First-principles data

P6/mmm NbAu2(11-20) deposited on Fm-3m Au(100) by r2SCAN+rVV10 => work of separation 3.08 J/m², shortest distance across 2.64 Å, contact potential -0.131 eV
P4/mbm KAlF4(102) deposited on P4_2/mnm SnO2(101), coincidence cell 2 by r2SCAN+rVV10 => work of separation 0.927 J/m², shortest distance across 1.92 Å, interface dipole -1.05 eV
I4/m Nb5Te4(110) deposited on P4mm BaTiO3(210) by r2SCAN+rVV10 (remark: this method failed a lab check: work of separation) => work of separation 0.844 J/m²
P-3m1 TiSe2(0001) deposited on C2/m BiSe2(100) by r2SCAN+rVV10 (remark: this method failed a lab check: work of separation) => work of separation 0.274 J/m²
Pnma Sb2Se3(100) deposited on Fm-3m GeTe(100) by r2SCAN+rVV10 => work of separation 0.272 J/m², shortest distance across 2.98 Å, interface dipole -0.0834 eV
Immm Nb3B4(101) deposited on Pnma TiSi(001), coincidence cell 4 by r2SCAN+rVV10 => work of separation 3.16 J/m², shortest distance across 2.10 Å, contact potential 0.0447 eV
Pnma IrSi(011) deposited on P6_3/mmc Ti3Al(10-10) by r2SCAN+rVV10 => work of separation 3.89 J/m², shortest distance across 2.32 Å, contact potential 1.27 eV
P4/mbm Nb3B2(100) deposited on Pm-3m LaMg(100) by r2SCAN+rVV10 => work of separation 2.77 J/m², shortest distance across 2.70 Å, contact potential 1.49 eV
Fm-3m ZrO2(111) on Pmn21 Cu2MgSiS4(010) by r2SCAN+rVV10 => work of separation 0.819 J/m², shortest distance across 2.04 Å, interface dipole -0.623 eV
Pa-3 PtP2(100) on I4/mmm Ba2ZnN2(001) by r2SCAN+rVV10 => work of separation 1.35 J/m², shortest distance across 1.68 Å, interface dipole 4.43 eV
P2_1/m ZrTe3(001) deposited on Fm-3m MgO(100) by r2SCAN+rVV10 (remark: this method failed a lab check: work of separation) => work of separation 0.378 J/m²
P6_3/mmc Ta2GaC(0001) deposited on Fm-3m BaTe(100) by r2SCAN+rVV10 (remark: this method failed a lab check: work of separation) => work of separation 1.38 J/m²